DFT results

crystal, system, functional, remark, total QTAIM charge of the gas-derived atoms at the transition state [e], net charge of the gas-derived atoms from Bader analysis of the adsorbed product state [e]
amorphous SiO2 with 4.1 OH per nm², "etch step (*O)2SiF2 + HCOOH(g) → (*O)SiF2(OCHO) + *OH (HCOOH breaking the Si-O back bond; once the site has reacted with 1 HF), at the Si that starts bonded to F at 1.57, F at 1.58, O at 1.60 and O at 1.61 Å, whose 1.61 Å bond breaks, 1.45 nm² cell", r²SCAN+rVV10, "one patch of a glass that a learned potential made; one site of one small amorphous model; the surface is metastable, as it has a lower form; charges from the smooth valence density", -0.09, -0.12